Calculated properties

zinc-blende GaAs, pair made of a Ga vacancy and N replacing As, charge -1, spin 1, about Cs symmetry, nucleus: As with 4 Ga at 2.45 to 2.47 Å, 4.06 Å from the atom with the most spin, mean of 2 alike by PBEsol on HSE06 geometries (remark: the isotropic part lacks core polarization; in a test radical the isotropic part was over 25% off the all-electron value) → ⁷⁵As isotropic hyperfine coupling constant a<sub>iso</sub> 6.69 MHz, ⁷⁵As dipolar hyperfine coupling A<sub>dip</sub> (A∥ = A<sub>iso</sub> + 2A_dip) 7.32 MHz